Calculated properties

We ran PBEsol on a (110)-cut slab of AlMgSc$_2$ (approximately 7 Å thick) and found that its electronic DOS in a window of about ±0.2 eV centered on the Fermi energy is 0.940 states/eV per atom.

When the CCrHf$_2$N$_2$ (11$\bar{2}$0) surface (P3m1, #156) (7.9 Å thick layer) is calculated with PBEsol, the electronic DOS in a window of about ±0.2 eV centered on the Fermi energy is 0.333 states/eV per atom, the spin polarisation in the vicinity of the Fermi level is -7.10 % and the largest local magnetic moment (spin contribution) is 1.520 Bohr magnetons.